Simulation summary

Calculations on MgHf2C [No. 160] with HSEsol yield a N(E) within ~0.2 eV of EF of 0.458 states/eV per atom and an average Fermi velocity of 4.484 10⁵ m/s. With TM, we obtain for Hf4C3N [No. 65] a N(E) within ~0.2 eV of EF of 0.161 states/eV per atom. With r²SCAN, we obtain for Mn2CoGe [No. 216] (remark: doubtful: the run may have ended in a false, metastable or unconverged electronic or spin state) a N(E) within ~0.2 eV of EF of 0.450 states/eV per atom, an average Fermi velocity of 4.255 10⁵ m/s, a near-EF spin polarization of -17.54 % and a maximum spin magnetic moment on a single atom of 3.846 Bohr magnetons. With HSE06, we obtain for SrMg3Cu2 [No. 191] a N(E) within ~0.2 eV of EF of 0.514 states/eV per atom.